Calculated properties

With HSE06, we obtain for an O vacancy with added NH near the a-SiO2/a-InGaZnO4 interface (6.4 Å into the amorphous InGaZnO4 from interface 1) (remark: one site in one model; shallow levels aren't counted; the passivant doesn't stay bonded at the defect; includes a wider rearrangement of the stack) an energetically favored charge state with the Fermi level at the top of the valence band of amorphous InGaZnO4 of 4 e and a stable charge state at the CBM of amorphous InGaZnO4 of 0.00 e.
Calculations on an O vacancy with added N near the interface of amorphous Al2O3 on amorphous InGaZnO4 (2.0 Å into the amorphous Al2O3 from interface 2) with HISS (remark: one site in one model; shallow levels aren't counted; its depth differs with its charge) yield an energetically favored charge state with the Fermi level at the top of the valence band of amorphous InGaZnO4 of 3 e and a stable charge state at the CBM of amorphous InGaZnO4 of -1 e.